* CsTlClI(110) surface (P4mm, no. 99), 17.1 Å slab: DFT (PBEsol) electron affinity 2.22 eV
* ordered Al<sub>0.5</sub>Ga<sub>0.5</sub>As(100) surface (P-4m2, no. 115), 6.1 Å slab: DFT-LDA electron affinity 4.98 eV
* rock-salt LiH(001) surface, 4.0 Å slab: PBEsol+D3(BJ) electron affinity 1.10 eV
* MgO (Fm-3m), (001) surface, 17.0 Å film: PW91 electron affinity 1.65 eV; vs expt.: MgO (Fm-3m): electron affinity = 0.85 eV
* ordered Sn<sub>0.75</sub>Ge<sub>0.25</sub>C, 2D slab: PBE+D3(BJ) electron affinity 3.45 eV
* Cs<sub>2</sub>O(11-20) surface (R-3m, no. 166), 4.2 Å slab: HSE06@PBE electron affinity 1.19 eV; vs expt.: Cs2O (R-3m): electron affinity = 0.6 eV (approximate)
* GeSb<sub>2</sub>SeTe<sub>3</sub> (R3m, no. 160), 2D slab, 1L: r2SCAN+rVV10 (remark: doubtful) electron affinity 4.09 eV
* ScInO<sub>3</sub>(11-20) surface (R3c, no. 161), 10.8 Å slab: DFT (PBEsol) electron affinity 4.52 eV
* GaAl2SbAs2 (I-4m2), (100) surface, 8.4 Å film: DFT (PBE) electron affinity 4.05 eV
* NaCoOTe(11-20) surface (R3m, no. 160), 4.9 Å slab: DFT (PBEsol) (remark: doubtful: the cells may differ in a second way, such as a distortion that only some of them made, so their differences needn't come from the stated change) electron affinity 3.74 eV
* ScInN2, (110) film, about 9 Å thick ({100} on the underlying cubic axes): DFT (PBEsol) electron affinity 3.77 eV
* CdMgTe2 (P3m1), (11-20) surface, 11.4 Å film: HSE06@PBE electron affinity 3.33 eV
* SnGeO4 (Cmmm), (010) surface, 6.6 Å film: PBE+D3(BJ) electron affinity 6.41 eV
* Al2PAs (R3m), (11-20) surface, 17.7 Å film: revTPSS electron affinity 4.54 eV
* PbSnBr4 (C2/m), sheet, 1 layer: HSE06@PBE electron affinity 3.97 eV
* 2H-SnS<sub>2</sub> (P-3m1, no. 164), 2D slab, 4-layer slab: r2SCAN+rVV10 electron affinity 5.20 eV; vs expt.: SnS2 (P-3m1): electron affinity = 4.16 eV (single crystal, 300 K, slight surface contamination, possible band bending, XPS and IPES)
* 4H-SiC(10-10) surface, film thickness: 8.0 Å, termination: H: HSE06 hybrid DFT electron affinity 1.89 eV
* Sc2SnO5 (Cmcm), (001) surface, 15.7 Å film: DFT-LDA electron affinity 2.38 eV
* LaCuO<sub>2</sub>, slab cut parallel to the (11-20) plane, with a thickness of about 8 Å: PBEsol+D3(BJ) electron affinity 1.49 eV
* HfSn<sub>3</sub>Se<sub>3</sub>S<sub>5</sub>, 2D slab: HSE06@PBE electron affinity 5.53 eV
* corundum-type In<sub>2</sub>O<sub>3</sub>(0001) surface, 4.9 Å slab: DFT-LDA electron affinity 4.68 eV; vs expt.: In2O3 (Ia-3): electron affinity = 4.5 eV
* In<sub>2</sub>AlSb<sub>3</sub>(11-20) surface (P3m1, no. 156), 9.1 Å slab: HSE06@PBE electron affinity 3.70 eV
* Cs<sub>2</sub>GeCl<sub>6</sub>(111) surface (Fm-3m, no. 225), 5.9 Å slab: PW91 electron affinity 4.09 eV
* scheelite ZrGeO<sub>4</sub>(001) surface, 10.5 Å slab: HSE06@PBE electron affinity 2.96 eV